Computed values

At the r2SCAN+rVV10 level, Cs2LiNp3S8 (P1) shows a V_zz at the Li nucleus of 0.046 ×10²¹ V/m², an electric field gradient asymmetry η at the lithium nucleus of 0.48, a Li quadrupolar coupling magnitude of 0.045 MHz and a highest Li NQR frequency of 0.023 MHz.

At the r²SCAN level, Al2C (P-3m1) shows a V_zz at the Al nucleus of -0.48 ×10²¹ V/m², an electric field gradient asymmetry η at the aluminum nucleus of 0.00, an Al quadrupolar coupling magnitude of 1.69 MHz, a highest Al NQR frequency of 0.506 MHz, a V_zz at the C nucleus of 1.51 ×10²¹ V/m² and an electric field gradient asymmetry η at the carbon nucleus of 0.00.

At the r²SCAN level, Y2Pd2Pb (P4/mbm) shows a V_zz at the Pb nucleus of 20.1 ×10²¹ V/m² and an electric field gradient asymmetry η at the lead nucleus of 0.00.

At the r²SCAN level, Mn4ZnSiC2 (P-6m2) shows a V_zz at the C nucleus of 0.39 ×10²¹ V/m² and an electric field gradient asymmetry η at the carbon nucleus of 0.00.

According to r²SCAN, Li8P2Se (Immm) has a V_zz at the P nucleus of -1.41 ×10²¹ V/m², an electric field gradient asymmetry η at the phosphorus nucleus of 0.65, a V_zz at the Se nucleus of 4.27 ×10²¹ V/m² and an electric field gradient asymmetry η at the selenium nucleus of 0.85.

According to r²SCAN, BaMgNiGa2 (P4/mmm) has a V_zz at the Ba nucleus of -3.82 ×10²¹ V/m², an electric field gradient asymmetry η at the barium nucleus of 0.00, a Ba quadrupolar coupling magnitude of 21.8 MHz, a highest Ba NQR frequency of 10.9 MHz, a V_zz at the Mg nucleus of -3.49 ×10²¹ V/m² and an electric field gradient asymmetry η at the magnesium nucleus of 0.00.

According to r2SCAN+U, Fe2AlO2(BO3) (Pbam) has a V_zz at the Al nucleus of -1.38 ×10²¹ V/m², an electric field gradient asymmetry η at the aluminum nucleus of 0.84, an Al quadrupolar coupling magnitude of 4.89 MHz, a highest Al NQR frequency of 1.33 MHz, a V_zz at the B nucleus of 2.60 ×10²¹ V/m² and an electric field gradient asymmetry η at the boron nucleus of 0.01.

According to r2SCAN+rVV10, SrAu2Br8 (I422) has a V_zz at the Sr nucleus of 2.41 ×10²¹ V/m², an electric field gradient asymmetry η at the strontium nucleus of 0.00, a Sr quadrupolar coupling magnitude of 17.7 MHz, a highest Sr NQR frequency of 2.96 MHz, a V_zz at the Br nucleus of 59.2 ×10²¹ V/m² and an electric field gradient asymmetry η at the bromine nucleus of 0.22.

At the r²SCAN level, YCu6Ge2 (P4/mmm) shows a V_zz at the Y nucleus of 0.60 ×10²¹ V/m², an electric field gradient asymmetry η at the yttrium nucleus of 0.00, a V_zz at the Ge nucleus of 8.10 ×10²¹ V/m², an electric field gradient asymmetry η at the germanium nucleus of 0.00, a Ge quadrupolar coupling magnitude of 38.4 MHz and a highest Ge NQR frequency of 6.39 MHz.

According to r2SCAN+rVV10, K3AuO (Pm-3m) has a V_zz at the K nucleus of -9.04 ×10²¹ V/m², an electric field gradient asymmetry η at the potassium nucleus of 0.00, a K quadrupolar coupling magnitude of 13.2 MHz, a highest K NQR frequency of 6.59 MHz, a V_zz at the Au nucleus of 0.00 ×10²¹ V/m² and a V_zz at the O nucleus of 0.00 ×10²¹ V/m².

According to r²SCAN, CoGa5 (I4/mcm) has a V_zz at the Co nucleus of -0.81 ×10²¹ V/m², an electric field gradient asymmetry η at the cobalt nucleus of 0.00, a Co quadrupolar coupling magnitude of 8.22 MHz and a highest Co NQR frequency of 1.76 MHz.

At the r²SCAN level, CaAc2Si2 (P4/mbm) shows a V_zz at the Ca nucleus of 0.88 ×10²¹ V/m², an electric field gradient asymmetry η at the calcium nucleus of 0.00, a Ca quadrupolar coupling magnitude of 0.870 MHz, a highest Ca NQR frequency of 0.186 MHz, a V_zz at the Ac nucleus of 23.3 ×10²¹ V/m² and an electric field gradient asymmetry η at the actinium nucleus of 0.15.

At the r2SCAN+rVV10 level, ZnIn2Cl2F2 (C2/m) shows a V_zz at the F nucleus of 3.47 ×10²¹ V/m² and an electric field gradient asymmetry η at the fluorine nucleus of 0.45.

At the r2SCAN+rVV10 level, K3Tl3HgBr8 (R-3m) shows a V_zz at the K nucleus of 0.88 ×10²¹ V/m², an electric field gradient asymmetry η at the potassium nucleus of 0.55, a K quadrupolar coupling magnitude of 1.29 MHz, a highest K NQR frequency of 0.675 MHz, a V_zz at the Tl nucleus of 5.10 ×10²¹ V/m² and an electric field gradient asymmetry η at the thallium nucleus of 0.70.

At the r²SCAN level, Zr3Zn4Se (I4/mcm) shows a V_zz at the Zn nucleus of 2.01 ×10²¹ V/m², an electric field gradient asymmetry η at the zinc nucleus of 0.24, a Zn quadrupolar coupling magnitude of 5.93 MHz, a highest Zn NQR frequency of 1.76 MHz, a V_zz at the Se nucleus of -7.92 ×10²¹ V/m² and an electric field gradient asymmetry η at the selenium nucleus of 0.00.

According to r²SCAN, Hf2NiIr (P21/m) has a V_zz at the Ni nucleus of 3.14 ×10²¹ V/m², an electric field gradient asymmetry η at the nickel nucleus of 0.18, a Ni quadrupolar coupling magnitude of 12.3 MHz and a highest Ni NQR frequency of 6.19 MHz.